Simulation summary

a-GeSe, reaction Ge-Ge + H2O → Ge-OH + H-Ge of one molecule with one Ge-Ge bond, mean from a sample of 3 typical bonds by r2SCAN+rVV10 (remark: barely checked against measurements; a learned potential made the glass; probably about 0.2 eV too low, to judge by coupled cluster on molecules; many such bonds gave no path; at some sites the attacked bond doesn't fully break; at some sites it includes a lasting rearrangement of the glass) → ΔE‡ (relative to the separated gas molecule and glass) 1.69 eV
α-SiO2 (cristobalite) (101) functionalized with 4.9 NH2 groups per nm², etch step (*O)2SiF2 + HCl(g) → (*O)SiClF2 + *OH (HCl breaking the Si-O back bond; once the site has reacted with 1 HF), simulation box with 1.63 nm² in-plane area by HSE06-D3(BJ)//r2SCAN+rVV10 with a ωB97M-V cluster correction (remark: r2SCAN+rVV10 missed its lab check on barriers; the surface is metastable, as it has a lower form) → ΔE_TS vs. isolated reactants 1.07 eV, reverse energy barrier ΔE‡ relative to an intermediate 0.73 eV